Calculated properties

1. MoCo2Al (space group Fm-3m), (110) surface, 10.3 Å film: r²SCAN near-Fermi-level density of states (DOS, window half-width ≈ 0.2 eV) 0.694 states/eV per atom, spin polarization near the Fermi level 35.96 %, largest local spin magnetic moment μ_spin 1.322 μB
2. Ag4CuIn (space group Amm2), (010) slab, 4.4 Å film: GGA-PBEsol near-Fermi-level density of states (DOS, window half-width ≈ 0.2 eV) 0.441 states/eV per atom
3. AgTlO2 (space group R-3m), (11-20) surface, 12.0 Å film: r²SCAN CBM depth below vacuum 5.26 eV
4. Ga5NAs4 (space group Imm2): BEEF-vdW (remark: doubtful: it includes the strain energy of another functional's geometry) heat of formation -0.22 eV atom⁻¹
5. V3RhAu (space group I4mm), Co(Rh) defect, 1 in 5: r²SCAN energy of substitution 1.03 eV
6. Nb3S4 (space group P63/m), O(S) defect (6-fold site), 1 in 16: rSCAN near-Fermi-level density of states (DOS, window half-width ≈ 0.4 eV) 0.424 states/eV per atom
7. Sn3Si4Ge7 (space group R3), Sb(Ge) defect (site 2 of 3), 1 in 14: r²SCAN+SOC (remark: doubtful: the k-mesh, or the interpolation on it, may be too coarse) energy of substitution 0.77 eV
8. RuGeSi (space group P4/nmm), (100) slab, 10.2 Å film: BLYP calculated band gap 0.00 eV
9. TaW2SnS8, neutral V(S) defect (next to 2 Sn and 1 W) in a sheet, 36-atom cell: optPBE-vdW (remark: doubtful) E_vac − EF 5.63 eV
10. Co2Al3 (space group R-3m), (10-11) slab, 7.1 Å film: HSE magnetic moment 0.62 Bohr magnetons per atom
11. Ta2Sn2S7Se (space group P3m1), P(S) defect (site 1 of 7), 1 in 28: optPBE-vdW energy of substitution 1.90 eV
12. CsCl-type FeAl, Ir(Al) defect, 1 in 16: GGA-PBEsol energy of substitution 0.80 eV
13. Zr10MnSb5 (space group C2), neutral V(Sb) defect (next to 10 Zr), 32-atom cell, from the pure elements: r²SCAN energy of formation 4.39 eV
14. TbNi2B2C (space group I4/mmm), (100) slab, 5.2 Å film: HSE magnetic moment 1.04 Bohr magnetons per atom
15. ScBiTe3 (space group R3m): r²SCAN directionally averaged hole effective mass (harmonic mean) 0.516 m₀
16. Zr2In (space group P63/mmc): GGA-PBEsol near-Fermi-level density of states (DOS, window half-width ≈ 0.2 eV) 1.079 states/eV per atom, shear modulus (VRH average) 51.05 GPa, modulus of elasticity (Hill average) 132.3 GPa, elastic modulus C11 182.7 GPa, elastic modulus C12 96.83 GPa, elastic modulus C13 51.17 GPa
17. MgCd2Te3 (space group Cmc21), (110) surface, 13.5 Å film: r²SCAN calculated band gap 2.23 eV
18. AgCu2SbTe4 (space group I-42m), Bi substituting for Te, 1 in 20: GAM near-Fermi-level density of states (DOS, window half-width ≈ 0.4 eV) 0.419 states/eV per atom
19. Fe5Ni (space group C2/m), (010) surface, 14.6 Å film: vdW-DF2 (remark: not the ground state) magnetic moment 1.17 Bohr magnetons per atom
20. MgCu5Ga2 (space group P4/mmm), neutral O(i) defect, 32-atom cell, from the pure elements: r²SCAN energy of formation -1.96 eV
21. Mg2Zn4Se3Te3 (space group Cm), neutral Te(Se) defect (site 3 of 3), 36-atom cell, from the pure elements: r²SCAN energy of formation 0.62 eV
22. Rb2PBr5, film, in (100) orientation,, about 12 Å thick (on the ordered crystal's own axes), with Cl for the outermost Br: GGA-PBEsol ionization potential 5.58 eV
23. Ga4Al2BP7 (space group R3m), neutral B(P) defect (site 1 of 7), 56-atom cell, from the pure elements: SOGGA (remark: doubtful) energy of formation 2.42 eV
24. Y15ScSi16 (space group Fmm2): HSE near-Fermi-level density of states (DOS, window half-width ≈ 0.4 eV) 0.410 states/eV per atom
25. L12 CrCo3 (space group Pm-3m): BLYP near-Fermi-level density of states (DOS, window half-width ≈ 0.4 eV) 1.723 states/eV per atom, largest local spin magnetic moment μ_spin 0.000 μB
26. Sn2S3Te (space group P3m1), neutral Sn(i) defect, 24-atom cell, from the pure elements: SevenNet-0 (machine-learned potential) (remark: doubtful: it includes the strain energy of another functional's geometry) energy of formation 0.05 eV
27. Zr3TiMo2N6 (space group P-1), neutral V(N) defect (next to 1 Mo, 2 Ti and 3 Zr), 36-atom cell, from the pure elements: GGA-PBEsol energy of formation 3.46 eV
28. Sr7CaNi4 (space group P1): PET-OMat-S (machine-learned potential) volume 34.8 Å³/atom
29. Lu2Pt (space group Pnma), (010) slab, 9.2 Å film: r²SCAN+SOC near-Fermi-level density of states (DOS, window half-width ≈ 0.4 eV) 0.819 states/eV per atom
30. Ti4GeSi (space group P4/mcc), neutral V(Ge) defect, 24-atom cell, from the pure elements: GGA-PBEsol energy of formation 2.99 eV
31. Co3NiAs3S5 (space group R3), Cr(Co) defect, 1 in 6: GGA-PBEsol energy of substitution 0.07 eV
32. YZnAsO (space group R-3m), neutral Y vacancy, 32-atom cell: r²SCAN+D3(BJ) (remark: doubtful: the moment doesn't fit the electron count, so bands are partly filled on this k-mesh) M_tot per cell 0.625 μB, largest local spin magnetic moment μ_spin 0.045 μB